DFT results

PBEsol ΔSCF on r²SCAN+rVV10 geometries gives a surface Cu atom (bonded to 9 Cu, and to O of the adsorbate; 0.1 Å above the adsorbate-free surface's top heavy atom; one of 2 alike) beside intact adsorbed Ti(OMe)4 on bare Cu(111) (coverage 1.14 per nm²) (remark: its lab check passed, but had no case like this) a BE(Cu 2p3/2) relative to the Fermi edge with single-line experimental calibration of 932.53 eV and a copper 2p3/2 core-electron binding energy shift (ΔCEBE) from the same level in the substrate of -0.28 eV.